{"formula": "beta-Ga2O3", "sg": "C2/m", "case": "Br on O's site, on the O site with 3 Ga neighbours at a mean 1.91 Å, net spin 0 μB at charge +3 and 1 μB at charge +2", "xc": "DD-r2SCAN", "remark": "one charge is never the lowest (negative U); one vibration describes it poorly; from an extrapolated curve; such barriers missed their lab check, and real ones can be far lower", "classical capture barrier from the configuration-coordinate curves (electron capture at charge +3) [eV]": 0.39, "Marcus capture barrier (electron capture at charge +3) [eV]": 0.26}